Relaxed structures from a DFT study of the aqueous equilibrium [As(C6H4O2)(OH)4]⁻ + C6H6O2 ⇌ [As(C6H4O2)2(OH)2]⁻ + 2 H2O; ligand, in any protonation state: catecholate

They can include metastable forms and fragments. Learned potentials proposed many of the starting structures.

A dissolved species (1 As, 12 C, 10 H and 6 O atoms, charge -1, singlet), relaxed in B3LYP-D4 in a continuum of water:
29
pbc="F F F"
As 0.404 1.118 -1.128
O 0.171 -0.775 -1.113
C -1.135 -1.105 -1.25
C -1.622 -2.41 -1.204
C -3 -2.628 -1.364
C -3.871 -1.552 -1.563
C -3.382 -0.237 -1.605
C -2.015 -0.021 -1.449
O -1.433 1.205 -1.473
H -0.93 -3.24 -1.048
H -3.389 -3.648 -1.331
H -4.942 -1.731 -1.685
H -4.05 0.614 -1.759
O 2.163 0.816 -0.567
C 2.253 0.682 0.781
C 3.43 0.369 1.454
C 3.403 0.26 2.854
C 2.211 0.46 3.559
C 1.023 0.771 2.878
C 1.05 0.883 1.489
O -0.029 1.18 0.728
H 4.353 0.216 0.89
H 4.323 0.017 3.392
H 2.199 0.373 4.648
H 0.085 0.927 3.415
O 0.527 2.916 -1.209
O 0.923 1.094 -2.855
H 0.3 3.277 -0.337
H 0.981 0.17 -3.147

A dissolved species (1 As, 12 C, 12 H and 7 O atoms, charge -1, singlet), relaxed in B3LYP-D4 in a continuum of water:
32
pbc="F F F"
As -1.372 0.002 -0.877
O -0.244 0.759 0.441
C -0.336 0.466 1.768
C 0.553 -0.44 2.361
C 0.515 -0.678 3.738
C -0.425 -0.009 4.529
C -1.329 0.885 3.946
C -1.3 1.125 2.568
O -2.186 2.004 2.03
H 1.284 -0.939 1.72
H 1.221 -1.379 4.19
H -0.462 -0.184 5.607
H -2.072 1.408 4.553
O -0.083 -1.371 -1.142
C 0.948 -0.936 -1.899
C 2.095 -1.683 -2.163
C 3.098 -1.13 -2.974
C 2.954 0.155 -3.505
C 1.803 0.913 -3.233
C 0.805 0.363 -2.432
O -0.343 1.004 -2.107
H 2.195 -2.686 -1.741
H 3.997 -1.713 -3.19
H 3.738 0.579 -4.137
H 1.678 1.92 -3.638
O -2.273 -1.084 0.255
O -2.455 -0.638 -2.199
O -2.431 1.484 -0.617
H -2.246 1.892 1.045
H -1.772 -1.219 1.076
H -2.233 -0.172 -3.02
H -3.323 1.3 -0.954

A dissolved species (1 As, 12 C, 10 H and 6 O atoms, charge -1, singlet), relaxed in B3LYP-D4 in a continuum of water:
29
pbc="F F F"
As 0.104 1.373 0.61
O -0.456 -0.305 1.28
C -1.765 -0.527 1.016
C -2.449 -1.689 1.368
C -3.81 -1.802 1.041
C -4.469 -0.766 0.373
C -3.78 0.405 0.017
C -2.431 0.516 0.341
O -1.665 1.598 0.046
H -1.921 -2.49 1.891
H -4.353 -2.709 1.315
H -5.529 -0.862 0.123
H -4.281 1.223 -0.505
O 1.855 0.887 1.052
C 2.473 0.223 0.042
C 3.771 -0.274 0.119
C 4.308 -0.943 -0.993
C 3.551 -1.107 -2.156
C 2.241 -0.607 -2.232
C 1.708 0.059 -1.131
O 0.462 0.587 -1.089
H 4.35 -0.138 1.035
H 5.327 -1.335 -0.942
H 3.977 -1.629 -3.017
H 1.638 -0.729 -3.135
O 0.526 3.022 -0.017
O -0.143 2.053 2.265
H 0.047 3.004 2.25
H 0.714 2.959 -0.967

A dissolved species (1 As, 12 C, 12 H and 7 O atoms, charge -1, singlet), relaxed in B3LYP-D4 in a continuum of water:
32
pbc="F F F"
As -1.324 0.08 -0.925
O -0.271 0.889 0.42
C -0.371 0.569 1.739
C 0.571 -0.272 2.34
C 0.519 -0.538 3.713
C -0.49 0.039 4.49
C -1.445 0.872 3.898
C -1.4 1.138 2.525
O -2.342 1.955 1.98
H 1.353 -0.704 1.711
H 1.266 -1.191 4.171
H -0.54 -0.159 5.564
H -2.243 1.323 4.493
O -0.022 -1.295 -1.085
C 1.021 -0.884 -1.842
C 2.166 -1.643 -2.073
C 3.184 -1.115 -2.883
C 3.054 0.157 -3.447
C 1.904 0.927 -3.21
C 0.891 0.404 -2.41
O -0.257 1.062 -2.119
H 2.254 -2.636 -1.625
H 4.083 -1.708 -3.071
H 3.85 0.562 -4.077
H 1.789 1.924 -3.642
O -2.262 -0.962 0.229
O -2.262 -0.531 -2.378
O -2.447 1.506 -0.709
H -2.364 1.87 0.994
H -1.727 -1.735 0.474
H -2.855 -1.235 -2.07
H -3.282 1.33 -1.172

A dissolved species with 12 outer waters (1 As, 12 C, 34 H and 18 O atoms, charge -1, singlet), relaxed in B3LYP-D4 in a continuum of water:
65
pbc="F F F"
As -0.365 -0.127 0.23
O -0.559 -1.997 -0.098
C -1.864 -2.353 -0.176
C -2.31 -3.656 -0.378
C -3.692 -3.897 -0.44
C -4.605 -2.847 -0.298
C -4.155 -1.533 -0.092
C -2.785 -1.297 -0.034
O -2.235 -0.068 0.159
H -1.586 -4.466 -0.487
H -4.051 -4.916 -0.599
H -5.678 -3.045 -0.346
H -4.855 -0.703 0.023
O 1.464 -0.432 0.49
C 1.761 -0.701 1.789
C 3.046 -0.958 2.254
C 3.226 -1.241 3.618
C 2.132 -1.265 4.488
C 0.835 -1.008 4.014
C 0.654 -0.729 2.661
O -0.545 -0.481 2.089
H 3.889 -0.936 1.56
H 4.231 -1.444 3.997
H 2.28 -1.485 5.547
H -0.029 -1.028 4.682
O -0.276 1.648 0.539
O -0.107 0.194 -1.507
H -0.522 1.882 1.479
H 0.06 -0.64 -2.028
O -1.446 3.641 -0.908
H -1.199 4.485 -0.501
H -0.978 2.948 -0.379
O 1.685 -0.278 -5.016
H 2.448 -0.037 -4.436
H 2.078 -0.729 -5.777
O -3.732 2.265 0.009
H -3.065 2.889 -0.35
H -3.252 1.408 0.021
O -3.642 2.577 2.718
H -4.072 3.407 2.973
H -3.739 2.524 1.731
O 0.045 2.474 -3.009
H -0.031 1.623 -2.516
H -0.473 3.087 -2.447
O 0.574 -1.91 -3.054
H 1.397 -2.047 -2.528
H 0.889 -1.403 -3.837
O 3.622 0.356 -3.16
H 4.542 0.476 -3.439
H 3.328 1.241 -2.801
O 2.698 2.709 -2.264
H 1.761 2.701 -2.579
H 2.617 2.704 -1.281
O -0.934 2.515 2.984
H -0.613 3.426 3.061
H -1.922 2.592 2.944
O 2.885 -1.775 -1.502
H 2.414 -1.329 -0.766
H 3.231 -1.035 -2.048
O 1.177 -3.873 1.027
H 1.824 -3.353 1.528
H 0.579 -3.198 0.639
O 2.314 2.642 0.479
H 1.401 2.269 0.514
H 2.231 3.538 0.836
